DFT results

compound & symmetry & system & theory & net spin within the atom's Voronoi cell [electrons] \\
\hline
diamond cubic Si & Fd-3m & interstitial Cr, charge +1, spin 5/2, about Td symmetry, nucleus: Si with 4 Si at 2.35 to 2.36 Å, 4.53 Å from the atom with the most spin, mean of 12 alike & r²SCAN on HSE06 geometries & 0.008 \\